Crystal	Symmetry	System	Method	Remark	Calculated VBM–CBM gap [eV]	expt.
IrRhZn4Si2	No. 187	-	DFT (PBEsol)	-	0.00	-
MoPAs(110)	No. 12	11.8 Å film	DFT (PBEsol)	-	0.00	-
ZrO2 (zirconium dioxide)	No. 12	(010) facet, 16.3 Å film	HSE06 hybrid DFT	-	5.39	bulk ZrO2 (phase not stated): band gap 5.6 eV (nominal reported gap)
K2Pd2CoS4	Fmmm	(110) surface, 7.9 Å film	HSE06 hybrid DFT	doubtful	0.23	-
La2AlSi	-	(110) slab, about 10 Å thick (on the ordered crystal's own axes), with Y for the outermost La	HSE06 hybrid DFT	-	0.00	-
Ce2AuP2O(110)	No. 12	3.9 Å film	DFT (PBEsol)	-	0.00	-
CGeSi3	No. 44	-	GFN1-xTB (tight binding)	-	0.00	-
Cr2GaN	R3m	-	HSE06 hybrid DFT	-	0.00	-
ScTiO(110)	No. 129	4.4 Å film	HSE06 hybrid DFT	-	0.00	-
Ti3S	No. 63	-	DFT (PBEsol)	-	0.00	Ti3S (phase not stated): band gap 0 eV (metallic, no gap)
TaRu3Ge2	-	(101) slab, about 11 Å thick (on the ordered crystal's own axes), with Pt for the outermost Ru	HSE06 hybrid DFT	-	0.00	-
Sc4TiN4(100)	No. 87	3.5 Å film	HISS	doubtful	0.51	-